- monoclinic ordered InAs<sub>0.75</sub>P<sub>0.25</sub> in #8: r2SCAN mean bond length at the As site for 4-fold coordination 2.636 Å
- monoclinic In<sub>5</sub>N<sub>2</sub>PAs<sub>2</sub> in #8: r2SCAN mean bond length at the As site for 4-fold coordination 2.602 Å
- monoclinic Mg<sub>2</sub>Ge<sub>2</sub>PBi<sub>2</sub>As in #5: r2SCAN mean bond length at the As site for 4-fold coordination 2.577 Å, mean bond length at the Bi site for 4-fold coordination 2.780 Å
- monoclinic AlB<sub>3</sub>Sb<sub>2</sub>As<sub>2</sub> in #8: r2SCAN mean bond length at the As site for 4-fold coordination 2.190 Å, mean bond length at the Sb site for 4-fold coordination 2.392 Å
- monoclinic Cd<sub>3</sub>Al<sub>3</sub>Sb<sub>2</sub>AsSe<sub>3</sub> in #8: r2SCAN mean bond length at the As site for 4-fold coordination 2.514 Å, mean bond length at the Sb site for 4-fold coordination 2.687 Å
- Ba3As2P4N8O6 in P-1: HSE06 mean bond length at the As site for 4-fold coordination 1.755 Å
- CaPd2As2P2 in Immm: r2SCAN mean bond length at the As site for 4-fold coordination 2.407 Å
- Ga3AlSb2As2 in Pm: r2SCAN mean bond length at the As site for 4-fold coordination 2.481 Å, mean bond length at the Sb site for 4-fold coordination 2.639 Å